At the r2SCAN level, Ca2NiGa7 (space group P-4m2) shows a 3d orbital population per Ni atom (occupied states) of 8.9, a barycentre of the filled part of the Ni 3d band referenced to the Fermi energy of -1.50 eV, a 4s orbital population per Ga atom (occupied states) of 1.1, a barycentre of the filled part of the Ga 4s band referenced to the Fermi energy of -6.89 eV, a 4p orbital population per Ga atom (occupied states) of 2.4 and a barycentre of the filled part of the Ga 4p band referenced to the Fermi energy of -3.49 eV.
According to r2SCAN+rVV10, CaHf8S16 (space group P-3m1) has a Bader partial charge averaged over Ca sites of 1.54 e, a Bader partial charge averaged over Hf sites of 2.17 e and a Bader partial charge averaged over S sites of -1.18 e.
According to r2SCAN, K4ZnF6 (space group R-3c) has a Bader partial charge averaged over K sites of 0.88 e, a Bader partial charge averaged over Zn sites of 1.47 e and a Bader partial charge averaged over F sites of -0.83 e.
According to r2SCAN, Zn4MnSe5 (space group R3m) has a computed energy band gap of 1.9 eV.
At the r2SCAN+rVV10 level, C14H19NO4S (space group P2_1) shows a conduction-band effective mass along b of 3.7 m_e, an electron m* at 11° relative to [10−1] of 4.8 m_e and an electron effective mass at 22° from the normal to the bc plane of 14 m_e.
At the r2SCAN level, the 119Sn Mössbauer spectrum of Rh2SnP (space group Pmmn) shows a chemical isomer shift of tin relative to SnO2 or CaSnO3 of 1.86 mm/s, a quadrupole splitting (QS) at the Sn site of -0.91 mm/s, a Vzz at the Sn nucleus of 10.2 ×10²¹ V/m² and an EFG asymmetry parameter η at the Sn site of 0.70.
At the r2SCAN level, CaHf3Zr2N6 (space group C2/m) shows a shear modulus G of 168 GPa, a Young modulus of 407 GPa, a Poisson ratio (ν) of 0.21, a density ρ of 9.61 g/cc, a K of 233 GPa and a universal anisotropy of 0.11.
According to r2SCAN, CaEuAl3O7 (space group P2_1) has a Vzz at the Ca nucleus of -4.03 ×10²¹ V/m², an EFG asymmetry parameter η at the Ca site of 0.27, a magnitude of the Ca quadrupole coupling constant of 3.97 MHz and a highest nuclear quadrupole resonance frequency of calcium of 0.845 MHz.